Task: estimate the DFT-HSE06 result for a trivalent silicon center bonded to two Si and one O near the interface of (001) silicon with a SiO$_{2}$ interlayer capped by HfO$_{2}$ (model 2) (0.5 Å into the Si from interface 1, the upper (001) face of Si against SiO2, total charge -1, reaction: Si-H + H in a bond of the channel → bare Si + H2) (remark: one path at one site in one model; the bonds that change differ from those named; an end point may not be fully relaxed; the reactants have a lower arrangement; this method missed its lab check).
Answer: energy of the initial state relative to the neutral dangling bond alone, H2 in the gas and an electron at the conduction edge of Si -0.12 eV